{"compound": "clean, 2×1-reconstructed (001) face of silicon", "system": "band of the antisymmetric stretch of H bonded to Ge and Si (one mode per cell) at the reacting site after the step Ge2H6(g) → Ge2H5* + H* (at the two atoms of one dimer (bare Ge and bare Ge)), 2.4 nm² per periodic cell", "method": "r2SCAN+rVV10", "remark": "not checked against measurements; the product may have lower forms", "infrared intensity (per cell, field normal to the surface) [km/mol]": 140}
{"compound": "(-111)-oriented monoclinic HfO2 after surface hydroxylation (2.3 × 10¹⁴ terminal and 2.3 × 10¹⁴ bridging OH groups/cm²)", "system": "F atom (bonded to C) of intact adsorbed CF2, 0.76 nm⁻² coverage", "method": "r2SCAN on r2SCAN+rVV10 geometries", "remark": "at best metastable, as a reacted form is lower; a bond of the surface opens", "Bader charge of F (ground state) [e]": -0.69, "Bader charge of F (with the core hole, counting its charge) [e]": 0.04, "adsorbate's gain of Bader electrons with the core hole (which overstates the charge transfer)": 0.31}
{"compound": "aqueous-phase [ZnBr2(H2O)2]", "system": "tetrahedral coordination, spin singlet", "method": "ωB97M-V/SMD//B3LYP-D4 with no outer waters", "Wiberg bond order from Zn to Br": 0.30, "Wiberg bond order from Zn to water": 0.11}
{"compound": "bare Ru(0001)", "system": "C atom (in C14H17Ru; bonded to H, 2 C and Ru, and to Ru of the surface; one of 2 alike) of the adsorbed product of the step Ru(EtCp)2 → C14H17Ru* + H* (Ru(EtCp)2 dissociates at a C-H bond of an ethyl's CH3), coverage 0.99 per nm²", "method": "PBEsol ΔSCF on r2SCAN+rVV10 geometries", "remark": "not checked against measurements; the product may have lower forms", "core-level C 1s binding-energy shift (relative to C bonded to H, 2 C and Ru in gaseous Ru(EtCp)2, the lower in binding energy of 2 such, after adding the adsorbate-free surface's work function) [eV]": 0.42}
{"compound": "amorphous SiO2 of ordinary density, built by bond switching", "system": "one Cl2 molecule, at one cell's bottleneck, in a ring of 8 Si and 8 O atoms, centred 2.41 Å from the nearest atom of the undisturbed glass, closest contact Cl to O 2.65 Å", "method": "PBE0-D3(BJ) on r2SCAN+rVV10 geometries", "remark": "not checked against measurements; the glass is a bond-switching model", "barrier to permeation (highest point of the easiest path through the glass, relative to the free gas) [eV]": 1.66, "barrier to diffusion (highest point of the easiest path through the glass, relative to the lowest site) [eV]": 1.84}
{"compound": "amorphous In-Ga oxide (In:Ga = 1:2)", "system": "Ga atom (bonded to 4 O; 2.99 Å from the defect) at interstitial H (charge +1; as a hydroxyl; nearest metals Ga at 2.3 Å, Ga at 2.4 Å, In at 2.8 Å, Ga at 3.0 Å and Ga at 3.0 Å)", "method": "DFT-r2SCAN", "remark": "not checked against measurements; a learned potential made the glass; without the cell's charged background, about 0.2 eV higher per unit of positive charge; with the core hole its sign may differ", "initial-state Ga 1s binding-energy shift (relative to its element's mean in the defect-free film) [eV]": 0.21, "initial-state Ga 1s binding-energy shift (relative to the same atom without the defect) [eV]": 0.05}
{"compound": "Rh filling a single Ni vacancy 4.4 Å beneath the δ-Ni2Si(100) surface with Ni termination", "system": "crystal axes b, a, c in order of increasing length", "method": "BEEF-vdW on rescaled rev-vdW-DF2 geometries", "remark": "the same calculation in rev-vdW-DF2 missed its lab check on pure metals; the clean slab may be magnetic", "substitution energy (Rh taken from solid Rh, Ni returned to ferromagnetic solid Ni) [eV]": -0.31}
{"compound": "uncovered (111) face of iridium", "system": "band of the Al-Cl stretch of Cl bonded to Al (one mode per cell) at the reacting site after the step AlCl3 → AlCl2* + Cl*, 1.0 nm² per periodic cell", "method": "DFT-PBEsol", "remark": "the product may have lower forms", "mean length of the stretching bonds [Å]": 2.097}
{"compound": "wurtzite ZnO", "space_group": "P63mc", "system": "Bi on Zn's site, net spin 0 μB at charge +3 and 1 μB at charge +2", "method": "DFT-HSE06", "remark": "such values missed their lab check", "relaxation energy (charge +3, from the geometry of charge +2) [eV]": 1.02, "relaxation energy (charge +2, from the geometry of charge +3) [eV]": 1.12}
{"compound": "reaction Sc(N(CH3)2)3* → Sc(CH3NCH2)(N(CH3)2)2* + H* on Al/Sc-terminated Al3Sc(111) precovered with 3.4 N(CH3)2 per nm²", "system": "slab cell with a surface area of 2.03 nm²", "method": "optB88-vdW//rev-vdW-DF2", "remark": "the same calculation in rev-vdW-DF2 missed its lab check on clean surfaces' barriers; the surface itself rearranges; the layer rearranges into a higher form than its reference, and a lower one may exist", "energy of the transition state relative to the gas-phase reactant [eV]": -0.67, "energy of the transition state less that on the clean surface, both relative to the gas [eV]": 1.45}
{"compound": "V_O near the GeO2/Ge(110) interface", "system": "3.3 Å deep in amorphous GeO2 measured from interface 1, site bonded to 2 Ge atoms, Fermi level at the VBM of Ge, O2 molecules as reservoir", "method": "DFT-HSE06", "remark": "one site in one model; not checked against measurements", "formation energy (charge 0) [eV]": 2.69}
{"compound": "the reaction CH2CHCHCCH2* → CH2CCHCCH2* + H* on Al/Cu-terminated η2-CuAl(001) (axes b < c < a)", "method": "r2SCAN+rVV10//rev-vdW-DF2", "remark": "not checked against measurements", "reaction energy (each species adsorbed separately) [eV]": 0.84}
{"compound": "substitutional Na on the Ru site in amorphous Ru50Ti50", "system": "averaged over sites", "method": "RPBE on r2SCAN geometries", "remark": "not checked against measurements; a learned potential made the glass; some hops end in hardly any well; only 1 site gave a value; sites were chosen for an easy hop of the host's atom", "barrier to hop into a neighbouring Ru vacancy [eV]": 0.07}
{"compound": "amorphous Ga-Zn oxide (Ga:Zn = 1:5)", "system": "Zn atom (neighbours O at 1.87, 1.94 and 1.95 Å; nearest metal Zn at 2.79 Å; 2.41 Å from the defect) at an O vacancy (charge +2; the missing O was bonded to 4 Zn; nearest metals Zn at 2.1 Å, Zn at 2.4 Å, Zn at 2.5 Å, Zn at 2.5 Å and Zn at 3.0 Å)", "method": "DFT-r2SCAN", "remark": "such values missed their lab check; a learned potential made the glass", "quadrupole coupling C_Q of ⁶⁷Zn [MHz]": 48.6, "field-gradient asymmetry η": 0.49}
{"compound": "TiF3(CO)⁻ + F dissociation channel of electron attachment to an isolated TiF4(CO) molecule", "method": "CCSD(T)//ωB97X-D3(BJ)", "remark": "not checked against measurements", "thermochemical threshold energy at 0 K [eV]": 3.75}
{"compound": "BBr3 + SiF2 → BBr2SiBrF2 (insertion, gas phase)", "method": "CCSD(T)//ωB97X-D3(BJ)", "reaction enthalpy at 298 K [kJ/mol]": -149.0}
{"compound": "C-for-Si substitution at the Σ5 (310)[001] STGB of fluorite NiSi2", "system": "1 solute atom per 0.92 nm²", "method": "RPBE", "remark": "not checked against measurements", "segregation energy from its most stable form, off the lattice sites beside an empty Si site, in bulk NiSi2 (negative if bound) (most stable site) [eV]": -1.89}
{"compound": "first transition state in the aqueous cleavage of the Si-O bond of Si(NH2)2(OH)-OSiH3 (a cluster model of silicon oxynitride) by H2F3⁻", "system": "3 further explicit waters, etchant at 1 mol/L, associative path; at this point: Si-F forms", "method": "B3LYP-D4/C-PCM", "Si-O distance (bond to the leaving group) [Å]": 1.643, "magnitude of the imaginary frequency [cm-1]": 122, "Si-F distance (forming bond) [Å]": 2.410, "angle between the forming bond and the bond to the leaving group [degrees]": 177}
{"compound": "Al(C2H5)3Cl on Al-terminated Ni2Al3(10-11)", "method": "r2SCAN+rVV10//rev-vdW-DF2", "remark": "the same calculation in rev-vdW-DF2 missed its lab check", "formation energy (against Al(s), CH4(g), HCl(g) and H2(g)) [eV]": 1.34}
{"compound": "hexagonal lanthana", "space_group": "P-3m1, no. 164", "system": "Sn(La) defect, spin-polarized, total moment 0 μB at charge state +1 and 1 μB at charge state 0, not the lowest-energy structure but a metastable one at charge state +1", "method": "DD-r2SCAN", "remark": "one charge is never the lowest (negative U); such values missed their lab check", "emission width at 0 K (electron capture at charge +1) [eV]": 0.53}
{"compound": "perovskite CaTiO3 with 6 Sr for Ca and 6 Zr for Ti in 8 formula units", "system": "one quasi-random cell, stress-free, space group P1", "method": "r2SCAN+rVV10", "remark": "not checked against measurements", "share of O in the valence band edge": 0.95, "share of Ti in the conduction band edge": 0.70, "share of Zr in the conduction band edge": 0.17, "share of O in the conduction band edge": 0.09}
{"compound": "the gas-phase dissociation SbMe2Ph → SbMePh + CH3", "method": "CCSD(T)//ωB97X-D3(BJ)", "remark": "not checked against measurements", "bond dissociation energy at 0 K [eV]": 2.46}
{"compound": "wurtzite ZnO with 25% Ca on the cation sublattice", "system": "(0001) film, +2% biaxial strain, one Zn36Ca12O48 SQS", "method": "DFT-r2SCAN", "remark": "not checked against measurements", "static permittivity perpendicular to c (at fixed strain)": 8.90, "static permittivity along c (at fixed strain)": 11.25}
{"compound": "In-Ga-Zn oxide (amorphous, 10:1:1 metal atomic ratio)", "system": "12 O atoms (those within 4 Å of the defect) at an O vacancy (charge +2; the missing O was bonded to 2 In and 1 Zn; nearest metals Zn at 1.7 Å, In at 2.5 Å, In at 2.6 Å, In at 3.4 Å and In at 3.5 Å)", "method": "DFT-r2SCAN", "remark": "not checked against measurements; a learned potential made the glass; without the cell's charged background, about 0.2 eV higher per unit of positive charge", "mean initial-state O 1s binding-energy shift (relative to the same atoms without the defect) [eV]": 0.18}